Computed values

At the r2SCAN meta-GGA level, Na₅Cd₁₂In₁₂ (P-6m2) shows a net magnetization of 0.00 μB per atom.

According to r2SCAN+rVV10, Y₃Te₄ (Pm-3m) has a net magnetization of 0.00 μB per atom.

At the HSE06 hybrid DFT level, melilite-type La₂Be₂GeO₇ shows a net magnetization of 0.00 μB per atom.

At the r2SCAN+rVV10 level, TcGa₂Sn (P-42₁m) shows a net magnetization of 0.00 μB per atom.

According to r2SCAN+rVV10, VSbO₃ (R-3) (remark: the magnetic order is undecided) has a net magnetization of 0.00 μB per atom.

At the r2SCAN+D4 level, GaGeSe (P3m1) shows a net magnetization of 0.00 μB per atom.

According to r2SCAN+rVV10, ZnHfTaN₃ (R3m) has a net magnetization of 0.00 μB per atom.

According to r2SCAN+U, TiVO₄ (I4₁md) (remark: the magnetic order is undecided) has a net magnetization of 0.17 μB per atom.

At the HSE06 hybrid DFT level, Cs₄B₆Sb₁₁ (R3) shows a net magnetization of 0.00 μB per atom.

At the r2SCAN meta-GGA level, Mg₃In₂B₂ (R-3m) shows a net magnetization of 0.00 μB per atom.

According to r2SCAN meta-GGA, ScNb₉ (P4/m) has a net magnetization of 0.00 μB per atom.

According to r2SCAN+rVV10, Cd2GaAsS2 (P3m1) has a net magnetization of 0.00 μB per atom.

According to r2SCAN+rVV10, Cs₂CdGeTe₄ (Pca2₁) has a net magnetization of 0.00 μB per atom.

At the r2SCAN meta-GGA level, GdY₃O₆ (Ia-3) (remark: the magnetic order is undecided) shows a net magnetization of 0.70 μB per atom.

At the r2SCAN meta-GGA level, karrooite (MgTi2O5) (Cmcm) shows a net magnetization of 0.00 μB per atom.

At the r2SCAN meta-GGA level, W3B2 (C2/m) shows a net magnetization of 0.00 μB per atom.

At the r2SCAN meta-GGA level, NaCuSi (Pnma) shows a net magnetization of 0.00 μB per atom.

According to r2SCAN+U, CrTaO₄ (chromium tantalate) (P2/m) (remark: the magnetic order is undecided) has a net magnetization of 0.17 μB per atom.

According to r2SCAN+rVV10, CuAlTe2 (I-42d) has a net magnetization of 0.00 μB per atom.

According to r2SCAN+rVV10, NaMo₃Tc₃Te₆Se₂ (R3) has a net magnetization of 0.00 μB per atom.

At the r2SCAN+rVV10 level, BiIn₂S₄ (P4/nnc) shows a net magnetization of 0.00 μB per atom.

According to r2SCAN+rVV10, LiGa₄As₃Te₂ (I-4m2) has a net magnetization of 0.00 μB per atom.

According to vdW-DF-cx, BiSn₂Te₃ (Cmcm) has a net magnetization of 0.00 μB per atom.

At the DFT (PBEsol) level, SnC₂Sb₃ (P3m1) shows a net magnetization of 0.00 μB per atom.